{"formula": "Np3MgK2O12", "sg": "P-1, triclinic", "xc": "r²SCAN+U", "volume [Å3/atom]": 17.6}
{"formula": "GaZr4Ge3", "sg": "Pm, monoclinic", "xc": "DFT (r2SCAN)", "Zr 4d orbital occupancy per atom": 3.1, "occupied Zr 4d band centre relative to E_F [eV]": -2.07, "Ga 4s orbital occupancy per atom": 1.1, "occupied Ga 4s band centre relative to E_F [eV]": -6.93, "Ga 4p orbital occupancy per atom": 2.3, "occupied Ga 4p band centre relative to E_F [eV]": -2.93}
{"formula": "SrCs4Ge3Se9", "sg": "R3, rhombohedral", "xc": "r²SCAN+rVV10", "shortest Ge–Se bond length [angstrom]": 2.31, "shortest Sr–Se bond length [angstrom]": 3.10, "shortest Cs–Se bond length [angstrom]": 3.60}
{"formula": "AmCuFrS3", "sg": "Cmcm, orthorhombic", "xc": "r²SCAN+rVV10", "mean Bader atomic volume of francium [Å^3]": 40.0, "mean Bader atomic volume of copper [Å^3]": 13.3, "mean Bader atomic volume of americium [Å^3]": 18.7, "mean Bader atomic volume of sulfur [Å^3]": 29.3}